| Compound | Symmetry | System | Functional | Remark | Isotropic component of the ⁵⁷Fe A tensor [MHz] | b(⁵⁷Fe) in A∥ = a + 2b [MHz] |
|---|---|---|---|---|---|---|
| alpha-GaN | - | complex formed by an iron-on-gallium substitution and a gallium-site vacancy, charge -2, spin 3, about C1 symmetry, nucleus: Fe with 4 N at 1.84 to 2.00 Å, part of the defect and with the most spin | PBEsol on HSE06 geometries | transition-metal guests' couplings missed their lab check; not a gapped ground state in this method; the orbital term is left out, and may be large | -8.05 | -0.36 |
| rutile TiO2 | No. 136 | iron-on-titanium substitution, charge +1, spin 3/2, about C2v symmetry, nucleus: Fe with 6 O at 1.77 to 2.04 Å, part of the defect and with the most spin | r2SCAN on HSE06 geometries | transition-metal guests' couplings missed their lab check; this charge is never the stable one; the ground state is unsure; the orbital term is left out, and may be large | -12.4 | -0.75 |
| c-Si | - | complex formed by a substitutional zinc atom and iron at an interstitial site, charge 0, spin 2, about Cs symmetry, nucleus: Fe with 1 Zn at 2.41 Å and 9 Si at 2.48 to 2.91 Å, part of the defect and with the most spin | r2SCAN on HSE06 geometries | transition-metal guests' couplings missed their lab check; the orbital term is left out, and may be large | -6.62 | -1.45 |
| 4H-SiC | No. 186 | iron at an interstitial site, 4H polytype, charge 0, spin 1, about C3v symmetry, nucleus: Fe with 4 C at 1.83 to 2.05 Å and 6 Si at 2.21 to 2.33 Å, part of the defect and with the most spin | DD-PBE0 on HSE06 geometries | transition-metal guests' couplings missed their lab check; the orbital term is left out, and may be large | -12.1 | 3.72 |
| low quartz (SiO2) | - | iron-on-silicon substitution, charge -1, spin 5/2, about C2 symmetry, nucleus: Fe with 4 O at 1.83 to 1.84 Å, part of the defect and with the most spin | DD-PBE0 on HSE06 geometries | transition-metal guests' couplings missed their lab check; the orbital term is left out, and may be large | -21.9 | -0.06 |